- monoclinic K4Mn3H2S6 in C2: DFT-r2SCAN density 2.58 g/cm3, E_hull (compound itself excluded from the hull) 23 meV atom⁻¹, cohesive energy 3.49 eV atom⁻¹
- tetragonal Cr2ReSi6 in I4/mmm: DFT-r2SCAN cell volume per atom 12.1 Å3/atom
- orthorhombic U2Os2Ir in Cmcm: DFT-r2SCAN maximum atomic magnetic moment μ_max 0.96 μB, magnetic polarization J 0.01 T, magnitude of the spin polarization at the Fermi level 36 %, energy advantage of parallel spin alignment over the best alternative arrangement -34 meV per magnetic atom
- triclinic LiMo2O4 in P-1: DFT-r2SCAN heat of formation -2.08 eV atom⁻¹
- Zn2AlSn7 in P-1: DFT-r2SCAN heat of formation 0.04 eV atom⁻¹
- CoAlO3 in P21/c: r2SCAN+U cell volume per atom 8.5 Å3/atom
- rhombohedral LaCd3Bi3 in R3m: DFT-r2SCAN cell volume per atom 33.8 Å3/atom
- triclinic SrCrO3 in P1: r2SCAN+U maximum atomic magnetic moment μ_max 1.64 μB, magnetic polarization J 0.00 T, energy advantage of parallel spin alignment over the best alternative arrangement -11 meV per magnetic atom [measured: SrCrO3 (tetragonal perovskite, P4/mmm): ordered moment = 0.8 μB (for Cr, minority tetragonal phase)]
- cubic Rb3TaTe4 in I-43m, spin polarization neglected: DFT-PBE density 4.37 g/cm3, cohesive energy 3.30 eV atom⁻¹
- tetragonal Na3Co2S2Cl3 in I4/mmm: r2SCAN+rVV10 cell volume per atom 19.4 Å3/atom
- monoclinic Hf2TeBr6 in C2/m: DFT-HSE06 calculated energy gap 2.28 eV
- NaScZr2Se6 in P-31m: r2SCAN+rVV10 net spin moment 0.00 Bohr magnetons per atom
- monoclinic Na4CrO2F3 in C2/m: r2SCAN+rVV10 maximum atomic magnetic moment μ_max 2.39 μB, magnetic polarization J 0.00 T, energy advantage of parallel spin alignment over the best alternative arrangement -15.4 meV per magnetic atom
- inverse spinel CoFe2O4 in Imma, transition: Curie: r2SCAN+U fit to orders, Monte Carlo Curie temperature from energy mapping 725 K [measured: CoFe2O4 (Fd-3m): Curie temperature = 783 K]
- LaInTe2 in Pmmn: DFT-HSE06 calculated energy gap 0.00 eV
- tetragonal KMoF5 in P4/mmm: DFT-PBE net spin moment 0.00 Bohr magnetons per atom
- monoclinic NaSrFeIrO6 in P2_1: r2SCAN+U maximum atomic magnetic moment μ_max 3.87 μB, magnetic polarization J 0.00 T, energy advantage of parallel spin alignment over the best alternative arrangement -37 meV per magnetic atom
- hexagonal MgHf2Al3 in P6_3/mmc: DFT-PBE density 7.03 g/cm3, E_hull (compound itself excluded from the hull) 58 meV atom⁻¹, cohesive energy 4.40 eV atom⁻¹, N(E_F) 0.58 per eV per atom
- hexagonal TaReB in P-62m: DFT-PBE heat of formation -0.55 eV atom⁻¹
- tetragonal NiRhHg4 in P4/mmm: DFT-r2SCAN density 13.05 g/cm3, cohesive energy 1.98 eV atom⁻¹, N(E_F) 0.37 per eV per atom
- LiLuO2 in I41/amd: DFT-r2SCAN bulk modulus K 112 GPa
- trigonal U3ZrP2N4 in P-3m1: DFT-r2SCAN maximum atomic magnetic moment μ_max 1.07 μB, magnetic polarization J 0.00 T, magnitude of the spin polarization at the Fermi level 0.0 %, energy advantage of parallel spin alignment over the best alternative arrangement -6 meV per magnetic atom
- orthorhombic RbPdAuCl4 in Pnma: DFT-r2SCAN calculated minimum direct energy gap 1.87 eV
- BiI3-type VBr3: r2SCAN+rVV10 maximum atomic magnetic moment μ_max 1.82 μB, magnetic polarization J 0.00 T